r2SCAN meta-GGA gives monoclinic manganese tetraboride (MnB4) [P21/c] an enthalpy of formation of -0.23 eV atom⁻¹. PET-OMat (a learned potential that was trained on PBE), at its own relaxed structure and not DFT's predicts that CsCl-type thallium(I) chloride has an enthalpy of formation of -0.98 eV atom⁻¹. In experiments on it, the formation enthalpy is -204.9 kJ/mol (298 K).